Crystal	Case	Theory	Remark	¹¹⁵In nuclear quadrupole coupling constant (C_Q) [MHz]	EFG asymmetry parameter η
amorphous In-Zn oxide (In:Zn = 5:1)	In atom (bonded to 5 O and 1 H; to 5 O without the defect; 1.94 Å from the defect) at interstitial H (charge -1; as H on metal; nearest metals In at 1.9 Å, In at 1.9 Å, In at 2.3 Å, In at 3.0 Å and Zn at 3.6 Å)	DFT (r2SCAN)	such values missed their lab check, which had only other elements; a learned potential made the glass; usually not the lowest form at this charge; the sign means little, as η is near 1	-189	0.93